First-principles data

With r2SCAN + transition-state theory with r2SCAN vibrations, we obtain for hexagonal Pd2Si in P-62m, hexagonal (Pd-rich by 0.2 at.%) (remark: this method missed its lab check on diffusion in compounds; a lower path may exist; may not be converged with the cell's size; the crystal distorts easily, so it may depend on the cell) an Arrhenius activation energy of the basal-plane mass-transport diffusion coefficient of Si (not the tracer coefficient) at 300 °C of 2.20 eV and a Va of basal-plane D_Si (net-transport diffusivity, not tracer) of 0.80 atomic volumes.

Calculations on Ti5Si3 in P63/mcm (0.2 at.% excess Si) with PBEsol + transition-state theory with r2SCAN vibrations (remark: the same calculation in r2SCAN missed its lab check on diffusion in compounds; a lower path may exist) yield an Arrhenius activation energy of the basal-plane mass-transport diffusion coefficient of Si (not the tracer coefficient) at 300 °C of 4.60 eV, a log10 of the mass-transport (not tracer) diffusion coefficient of Si in cm²/s at 100 °C in the basal plane of -62.6, a log10 of the mass-transport (not tracer) diffusion coefficient of Si in cm²/s at 300 °C in the basal plane of -41.0 and a log10 of the mass-transport (not tracer) diffusion coefficient of Si in cm²/s at 400 °C in the basal plane of -34.9.

Calculations on orthorhombic IrSi in Pnma, orthorhombic (at stoichiometry) with r2SCAN + transition-state theory with r2SCAN vibrations (remark: this method missed its lab check on diffusion in compounds; the perfect crystal would probably distort at 0 K; a lower path may exist; the crystal distorts easily, so it may depend on the cell; may not be converged with the cell's size) yield a -d ln D/d(1/kBT) at 300 °C, D being the net-transport (not tracer) diffusivity of Si along a of 3.42 eV, a log10 of the mass-transport (non-tracer) diffusion coefficient of Si along the a axis in cm²/s at 100 °C of -50.5, a log10 of the mass-transport (non-tracer) diffusion coefficient of Si along the a axis in cm²/s at 300 °C of -34.3, a log10 of the mass-transport (non-tracer) diffusion coefficient of Si along the a axis in cm²/s at 400 °C of -29.9, a D0 of Si along the a axis for net transport (not tracer diffusion) of 6e-05 cm²/s and an a-axis diffusion activation volume of Si for net transport, not tracer diffusion of 1.04 atomic volumes.

Calculations on LuSi in Cmcm (0.2 at.% excess Lu) with RPBE + transition-state theory with r2SCAN vibrations (remark: the same calculation in r2SCAN missed its lab check on diffusion in compounds; a lower path may exist) yield an Ea of Si net-transport diffusivity (not tracer) at 300 °C, ∥ c of 1.01 eV, a log10 of the mass-transport (non-tracer) diffusion coefficient of Si along the c axis in cm²/s at 100 °C of -16.5, a log10 of the mass-transport (non-tracer) diffusion coefficient of Si along the c axis in cm²/s at 300 °C of -11.7 and a log10 of the mass-transport (non-tracer) diffusion coefficient of Si along the c axis in cm²/s at 400 °C of -10.4.

With r2SCAN + transition-state theory with r2SCAN vibrations, we obtain for RuSi in Pm-3m (stoichiometric crystal) (remark: this method missed its lab check on diffusion in compounds; a lower path may exist) a local Arrhenius slope at 300 °C, as an activation energy, of the net-transport (not tracer) diffusivity of Si of 2.40 eV, a log10 of the mass-transport (non-tracer) diffusion coefficient of Si in cm²/s at 100 °C of -32.8, a log10 of the mass-transport (non-tracer) diffusion coefficient of Si in cm²/s at 300 °C of -21.5, a log10 of the mass-transport (non-tracer) diffusion coefficient of Si in cm²/s at 400 °C of -18.4, a diffusion prefactor D0 for net transport of silicon, not tracer of 0.4 cm²/s and an activation volume ΔV* of the net-transport diffusion coefficient of Si (not the tracer coefficient) of 1.06 atomic volumes.

With r2SCAN + transition-state theory with r2SCAN vibrations, we obtain for hexagonal TaSi2 in P6222, hexagonal (at stoichiometry) (remark: this method missed its lab check on diffusion in compounds; a lower path may exist) an Ea of Si net-transport diffusivity (not tracer) at 300 °C, ∥ c of 2.91 eV, a log10 of the mass-transport (non-tracer) diffusion coefficient of Si along the c axis in cm²/s at 100 °C of -40.8, a log10 of the mass-transport (non-tracer) diffusion coefficient of Si along the c axis in cm²/s at 300 °C of -27.1, a log10 of the mass-transport (non-tracer) diffusion coefficient of Si along the c axis in cm²/s at 400 °C of -23.3, a pre-exponential factor of the net-transport (non-tracer) diffusion coefficient of Si along the c axis of 0.03 cm²/s and an activation volume for net-transport (non-tracer) diffusion of Si along the c axis of 1.01 atomic volumes.

With r2SCAN + transition-state theory with r2SCAN vibrations, we obtain for tetragonal Pt2Si in I4/mmm, tetragonal (at stoichiometry) (remark: this method missed its lab check on diffusion in compounds; a lower path may exist) an Arrhenius activation energy of the basal-plane mass-transport diffusion coefficient of Si (not the tracer coefficient) at 300 °C of 3.33 eV, a log10 of the mass-transport (not tracer) diffusion coefficient of Si in cm²/s at 100 °C in the basal plane of -47.1, a log10 of the mass-transport (not tracer) diffusion coefficient of Si in cm²/s at 300 °C in the basal plane of -31.4, a log10 of the mass-transport (not tracer) diffusion coefficient of Si in cm²/s at 400 °C in the basal plane of -27.0, a pre-exponential factor of the net-transport (non-tracer) diffusion coefficient of Si in the basal plane of 0.008 cm²/s and a Va of basal-plane D_Si (net-transport diffusivity, not tracer) of 0.97 atomic volumes.

Calculations on Mo5Si3 in I4/mcm (stoichiometric crystal) with r2SCAN + transition-state theory with r2SCAN vibrations (remark: this method missed its lab check on diffusion in compounds; a lower path may exist) yield an Arrhenius activation energy of the basal-plane mass-transport diffusion coefficient of Si (not the tracer coefficient) at 300 °C of 5.64 eV, a log10 of the mass-transport (not tracer) diffusion coefficient of Si in cm²/s at 100 °C in the basal plane of -75.6, a log10 of the mass-transport (not tracer) diffusion coefficient of Si in cm²/s at 300 °C in the basal plane of -49.0, a log10 of the mass-transport (not tracer) diffusion coefficient of Si in cm²/s at 400 °C in the basal plane of -41.7, a pre-exponential factor of the net-transport (non-tracer) diffusion coefficient of Si in the basal plane of 4 cm²/s and a Va of basal-plane D_Si (net-transport diffusivity, not tracer) of 1.35 atomic volumes.

With r2SCAN + transition-state theory with r2SCAN vibrations, we obtain for orthorhombic HfSi in Pnma, orthorhombic (at stoichiometry) (remark: this method missed its lab check on diffusion in compounds; a lower path may exist) a -d ln D/d(1/kBT) at 300 °C, D being the net-transport (not tracer) diffusivity of Si along a of 5.88 eV, a log10 of the mass-transport (non-tracer) diffusion coefficient of Si along the a axis in cm²/s at 100 °C of -78.7, a log10 of the mass-transport (non-tracer) diffusion coefficient of Si along the a axis in cm²/s at 300 °C of -51.0, a log10 of the mass-transport (non-tracer) diffusion coefficient of Si along the a axis in cm²/s at 400 °C of -43.3, a D0 of Si along the a axis for net transport (not tracer diffusion) of 5 cm²/s and an a-axis diffusion activation volume of Si for net transport, not tracer diffusion of 1.20 atomic volumes.

Calculations on orthorhombic TiSi in Pnma, orthorhombic (Si-rich by 0.2 at.%) with PBEsol + transition-state theory with r2SCAN vibrations (remark: the same calculation in r2SCAN missed its lab check on diffusion in compounds; leaves out a mechanism that could be faster; a lower path may exist) yield a -d ln D/d(1/kBT) at 300 °C, D being the net-transport (not tracer) diffusivity of Si along a of 3.16 eV, a log10 of the mass-transport (non-tracer) diffusion coefficient of Si along the a axis in cm²/s at 100 °C of -44.8, a log10 of the mass-transport (non-tracer) diffusion coefficient of Si along the a axis in cm²/s at 300 °C of -29.9 and a log10 of the mass-transport (non-tracer) diffusion coefficient of Si along the a axis in cm²/s at 400 °C of -25.8.

Calculations on orthorhombic YSi in Cmcm, orthorhombic (at stoichiometry) with r2SCAN + transition-state theory with r2SCAN vibrations (remark: this method missed its lab check on diffusion in compounds; a lower path may exist) yield a -d ln D/d(1/kBT) at 300 °C, D being the net-transport (not tracer) diffusivity of Si along a of 4.41 eV, a log10 of the mass-transport (non-tracer) diffusion coefficient of Si along the a axis in cm²/s at 100 °C of -59.4, a log10 of the mass-transport (non-tracer) diffusion coefficient of Si along the a axis in cm²/s at 300 °C of -38.7, a log10 of the mass-transport (non-tracer) diffusion coefficient of Si along the a axis in cm²/s at 400 °C of -32.9, a D0 of Si along the a axis for net transport (not tracer diffusion) of 1 cm²/s and an a-axis diffusion activation volume of Si for net transport, not tracer diffusion of 0.20 atomic volumes.

Calculations on orthorhombic HfSi2 in Cmcm, orthorhombic (at stoichiometry) with r2SCAN + transition-state theory with r2SCAN vibrations (remark: this method missed its lab check on diffusion in compounds; a lower path may exist) yield a -d ln D/d(1/kBT) at 300 °C, D being the net-transport (not tracer) diffusivity of Si along a of 2.18 eV, a log10 of the mass-transport (non-tracer) diffusion coefficient of Si along the a axis in cm²/s at 100 °C of -31.0, a log10 of the mass-transport (non-tracer) diffusion coefficient of Si along the a axis in cm²/s at 300 °C of -20.8, a log10 of the mass-transport (non-tracer) diffusion coefficient of Si along the a axis in cm²/s at 400 °C of -17.9, a D0 of Si along the a axis for net transport (not tracer diffusion) of 0.03 cm²/s and an a-axis diffusion activation volume of Si for net transport, not tracer diffusion of 0.79 atomic volumes.

With r2SCAN + transition-state theory with r2SCAN vibrations, we obtain for orthorhombic ScSi in Cmcm, orthorhombic (Si-rich by 0.2 at.%) (remark: this method missed its lab check on diffusion in compounds; a lower path may exist) an Arrhenius activation energy of the b-axis net-transport diffusion coefficient (not the tracer one) of Si at 300 °C of 2.46 eV, a lg D of Si parallel to b at 100 °C, mass-transport diffusivity rather than tracer diffusivity, D in cm² s⁻¹ of -38.2, a lg D of Si parallel to b at 300 °C, mass-transport diffusivity rather than tracer diffusivity, D in cm² s⁻¹ of -26.7, a lg D of Si parallel to b at 400 °C, mass-transport diffusivity rather than tracer diffusivity, D in cm² s⁻¹ of -23.5, an Arrhenius prefactor for net Si transport diffusivity (not tracer diffusivity) along b of 8e-06 cm²/s and a b-axis diffusion activation volume of Si for net transport, not tracer diffusion of 1.28 atomic volumes.

With r2SCAN + transition-state theory with r2SCAN vibrations, we obtain for RhSi in P213 (0.2 at.% excess Rh) (remark: this method missed its lab check on diffusion in compounds; a lower path may exist) a local Arrhenius slope at 300 °C, as an activation energy, of the net-transport (not tracer) diffusivity of Si of 0.77 eV, a log10 of the mass-transport (non-tracer) diffusion coefficient of Si in cm²/s at 100 °C of -14.0, a log10 of the mass-transport (non-tracer) diffusion coefficient of Si in cm²/s at 300 °C of -10.2, a log10 of the mass-transport (non-tracer) diffusion coefficient of Si in cm²/s at 400 °C of -9.2, a diffusion prefactor D0 for net transport of silicon, not tracer of 0.0003 cm²/s and an activation volume ΔV* of the net-transport diffusion coefficient of Si (not the tracer coefficient) of 0.62 atomic volumes.

With PBEsol + transition-state theory with r2SCAN vibrations, we obtain for orthorhombic Ni2Si in Pnma, orthorhombic (at stoichiometry) (remark: the same calculation in r2SCAN missed its lab check on diffusion in compounds; a lower path may exist) a -d ln D/d(1/kBT) at 300 °C, D being the net-transport (not tracer) diffusivity of Si along a of 2.93 eV, a log10 of the mass-transport (non-tracer) diffusion coefficient of Si along the a axis in cm²/s at 100 °C of -41.7, a log10 of the mass-transport (non-tracer) diffusion coefficient of Si along the a axis in cm²/s at 300 °C of -27.9 and a log10 of the mass-transport (non-tracer) diffusion coefficient of Si along the a axis in cm²/s at 400 °C of -24.1.

Calculations on orthorhombic Ru2Si in Pnma, orthorhombic (at stoichiometry) with RPBE + transition-state theory with r2SCAN vibrations (remark: the same calculation in r2SCAN missed its lab check on diffusion in compounds; a lower path may exist) yield an Ea of Si net-transport diffusivity (not tracer) at 300 °C, ∥ c of 3.54 eV, a log10 of the mass-transport (non-tracer) diffusion coefficient of Si along the c axis in cm²/s at 100 °C of -47.9, a log10 of the mass-transport (non-tracer) diffusion coefficient of Si along the c axis in cm²/s at 300 °C of -31.2 and a log10 of the mass-transport (non-tracer) diffusion coefficient of Si along the c axis in cm²/s at 400 °C of -26.6.